Simulation summary

crystal	symmetry	system	theory	result
MoVN	P31m	-	HSE06	computed E$_{gap}$ 0.0 eV
ordered Mg$_{0.75}$Zn$_{0.25}$O	P3m1	-1% uniaxial strain along [0001]	r2SCAN	mean lateral strain ε$_{lat}$ 0.280 %
ordered In$_{0.5}$Ga$_{0.5}$N	P$\bar{4}$m2	+2% biaxial strain in the (100) plane, other dimensions held	r2SCAN	avg. NN distance r$_{NN}$ 2.044 Å; minimum first-shell distance around In 2.169 Å; distance from In to its farthest first-shell neighbor 2.176 Å
CdZnIrSr	Cm	-	BEEF-vdW	electronic density of states near the Fermi level (within about 0.4 eV) 0.511 states/eV per atom; ΔH$_{mix}$ relative to SrIrZn$_2$ (R3m) and SrIrCd$_2$ (R3m) 62.35 meV per atom
TlCs$_3$F$_4$	R3m	-2% biaxial strain in the (0001) plane	TM	computed E$_{gap}$ 4.0 eV
BeCsAs	P6$_3$/mmc	-	r2SCAN	electron effective mass 0.34 mₑ
ordered Mg$_{0.25}$Zn$_{0.75}$Te	P$\bar{4}$3m	-	WC	ΔH$_f$ -0.4 eV atom⁻¹
In$_3$NiCu	P3m1	on the lattice of PdNiIn3	HSE06	electronic density of states near the Fermi level (within about 0.2 eV) 0.207 states/eV per atom